Computed values

Crystal	Space group	Case	Method	Result	observed
lithium hexafluorotitanate (Li2TiF6)	P4_2/mnm	+1.6% (100) biaxial strain	G0W0+BSE	lowest direct exciton binding energy 3.173 eV; energy of the first bright exciton 6.367 eV; refractive index at 589 nm including excitonic effects 1.546	-
magnesium aluminate (MgAl2O4)	Cmcm	-	G0W0+BSE	lowest direct exciton binding energy 0.605 eV; energy of the first bright exciton 7.611 eV; refractive index at 589 nm including excitonic effects 1.703	MgAl2O4 (Fd-3m): refractive index = 1.72 (mean index)
C2H6Cd	P21/c	-	HSE06+BSE	lowest direct exciton binding energy 1.090 eV; energy of the first bright exciton 4.140 eV; refractive index at 589 nm including excitonic effects 1.978	-
C6H11NO5	P1	+0.5% uniaxial strain parallel to [010]	HSE06+BSE	lowest direct exciton binding energy 3.189 eV; refractive index at 589 nm including excitonic effects 1.657	-
cadmium hexafluorozirconate (CdZrF6)	P-31c	-	HSE06+BSE	lowest direct exciton binding energy 2.180 eV; energy of the first bright exciton 6.016 eV; refractive index at 589 nm including excitonic effects 1.539	-
barium carbide (BaC2)	C2/m	-	HSE06+BSE	lowest direct exciton binding energy 0.699 eV; refractive index at 589 nm including excitonic effects 1.974	-
SBN50 (BaSrNb4O12)	P2/m	-	HSE06+BSE	lowest direct exciton binding energy 0.568 eV; energy of the first bright exciton 4.037 eV; refractive index at 589 nm including excitonic effects 2.285	Ba0.5Sr0.5Nb2O6 (alloy, P4bm): refractive index = 2.3123 (single crystal, at 632.8 nm, in the basal plane)
Mg2SrAs2O8	R-3	-	HSE06+BSE	lowest direct exciton binding energy 1.103 eV; energy of the first bright exciton 4.488 eV; refractive index at 589 nm including excitonic effects 1.787	-